r2SCAN gives polar orthorhombic (Pca21) HfO2 with Al on 6.25% of the cation sites, Ce on 3.12% of the cation sites and compensating vacancies on 1.56% of the O sites (stress-free, one quasi-random Hf29Al2CeO63 cell, uniform polarization reversal through the tetragonal structure) (remark: the same calculation in r2SCAN+rVV10 missed its lab check; the tetragonal structure is distorted; real films switch at far lower fields) an intrinsic coercive field for forward switching, from the steepest slope of the energy path of 13.0 MV/cm and an intrinsic switching field from the maximum slope of the energy path, backward of 9.6 MV/cm. r2SCAN-D4//ωB97X-D3(BJ) predicts that the gas-phase Al(CH<sub>3</sub>)<sub>3</sub> + AlI<sub>3</sub> ligand-exchange product complex before dissociation into Al(CH<sub>3</sub>)<sub>2</sub>I and Al(CH<sub>3</sub>)I<sub>2</sub> (spin-zero state) (remark: not checked against measurements) has a relative enthalpy at 298 K (vs. separated reactants) of -136.8 kJ mol⁻¹.